Calculated properties

| Compound | Symmetry | Theory | Volume [Å³/atom] |
|---|---|---|---|
| ordered Mg0.2Zn0.8S | R3m, no. 160 | PBE | 21 |
| HfVO4 (hafnium vanadium oxide) | Pmc21, no. 26 | PET-OMat-S (machine-learned potential) | 19 |
| ordered Mg0.5Zn0.5GeTe3 | Pm, no. 6 | PET-OMAD-S (machine-learned potential) | 28 |
| ordered LiZn0.75Cd0.25P | P-43m, no. 215 | PBE | 17 |
| TiVGeSi3 | C2 | PBE | 14 |
| Mn2CoNiAl2Si2 | P-4m2 | PBE | 11 |
| ordered Mg0.5Zn0.5O | P4/mmm, no. 123 | PBE | 10 |
| ordered Ba0.5Sr0.5Mg | Cm, no. 8 | PET-MAD-S 1.6 (machine-learned potential) | 39 |